{"compound": "SrPdAgSi2", "space_group": "I-4m2", "system": "(100) surface, 4.3 Å film", "method": "r2SCAN+rVV10", "density of states within about 0.2 eV of the Fermi level [states/eV per atom]": 0.426}
{"compound": "Ba3Sr", "space_group": "P-6m2", "system": "(11-20) surface, 6.4 Å film", "method": "HSE06", "density of states within about 0.2 eV of the Fermi level [states/eV per atom]": 1.465}
{"compound": "YbNiAl", "space_group": "P-62m", "system": "(10-10) surface, 5.7 Å film", "method": "HSE06", "remark": "doubtful", "density of states within about 0.2 eV of the Fermi level [states/eV per atom]": 0.371}
{"compound": "Ni₃Co", "space_group": "P4/mmm, no. 123", "lab value": "Ni3Co (Fm-3m): ordered moment = 1.9 μB (for Co, neutron diffraction)", "method": "r2SCAN", "density of states within about 0.2 eV of the Fermi level [states/eV per atom]": 1.050, "mean Fermi velocity [10⁵ m/s]": 3.244, "spin polarisation near the Fermi level [%]": -73.10, "largest spin moment on one atom [μB]": 1.899}
{"compound": "Ti2NbSb", "space_group": "P4/mmm", "system": "(110) surface, 4.9 Å film", "method": "HSE06", "density of states within about 0.2 eV of the Fermi level [states/eV per atom]": 0.700}
{"compound": "Y2Rh2Zn", "space_group": "C2/c", "system": "(100) surface, 14.3 Å film", "method": "PBEsol", "density of states within about 0.2 eV of the Fermi level [states/eV per atom]": 0.569}
{"compound": "CV₂ (001) surface", "space_group": "Pbcn, no. 60", "system": "slab thickness = 12.5 Å", "method": "r2SCAN", "density of states within about 0.2 eV of the Fermi level [states/eV per atom]": 0.424}
{"compound": "Al₅IrFe₄", "system": "(110)-oriented film, about 8 Å thick, with indium in place of the outermost aluminum", "method": "HSE06", "density of states within about 0.2 eV of the Fermi level [states/eV per atom]": 0.293, "spin polarisation near the Fermi level [%]": -2.20, "largest spin moment on one atom [μB]": 2.970}
{"compound": "Pd₄Te", "space_group": "Fdd2, no. 43", "method": "r2SCAN", "density of states within about 0.2 eV of the Fermi level [states/eV per atom]": 0.629}
{"compound": "Ni₂Sc₂Si (010) surface", "space_group": "C2/c, no. 15", "system": "slab thickness = 7.5 Å", "method": "AM05", "density of states within about 0.2 eV of the Fermi level [states/eV per atom]": 0.810}
{"compound": "Pd₃Eu", "space_group": "Pm3̄m, no. 221", "method": "r2SCAN", "density of states within about 0.2 eV of the Fermi level [states/eV per atom]": 1.953, "mean Fermi velocity [10⁵ m/s]": 1.257, "spin polarisation near the Fermi level [%]": 78.50, "largest spin moment on one atom [μB]": 6.293}
{"compound": "Zn₃Cu₂Ni (110) surface", "space_group": "P4/mmm, no. 123", "system": "slab thickness = 3.7 Å", "method": "PBEsol", "remark": "doubtful", "density of states within about 0.2 eV of the Fermi level [states/eV per atom]": 0.451}